| formula | system | method | remark | IR intensity per cell from the dynamic dipole normal to the surface [km/mol] |
|---|---|---|---|---|
| α-cristobalite SiO2(101) with 4.9 single silanols per nm² | band of the bend of OH bonded to Hf and Sn (mixed with the Sn-O stretch of OH bonded to Hf and Sn; the lower in wavenumber of 2 such; one mode per cell) at the reacting site after the step Sn-O-H* + HfCl4 → Sn-O-HfCl3* + HCl (earlier: SnCl4 binds at O-H and loses Cl as HCl, then H2O replaces the grafted group's Cl with OH, releasing HCl (three times)), 1.6 nm² cell | r2SCAN+rVV10 | not checked against measurements; the product may have lower forms; less sure, as it couples to atoms that were held | 60 |
| β-Si3N4(0001) with 6.0 NH2 and 6.0 NH per nm² | band of the C-O stretch of CO bonded to Ru (the higher in wavenumber of 2 such; one mode per cell) at the reacting site after the step Ru(chd)(CO)3 → Ru(chd)(CO)2* + CO (chd = 1,3-cyclohexadiene), 1.5 nm² cell | rev-vdW-DF2 | not checked against measurements; the product may have lower forms | 1.4 |
| otherwise H-covered Si(111) | band of the bend of SiH bonded to three Si (2 modes per cell) at the reacting site after the step SiH4(g) → SiH3* + H* (at two neighbouring top atoms (bare Si and bare Si)), 1.2 nm² cell | rev-vdW-DF2 | not checked against measurements; the product may have lower forms | 0.0 |
| bare Mo(110) | band of the symmetric Mo-N stretch of NH2 bonded to two Mo (one mode per cell) at the reacting site before the step NH2* → NH* + H* (earlier: NH2 is adsorbed alone), 1.1 nm² cell | r2SCAN+rVV10 | not checked against measurements | 0.8 |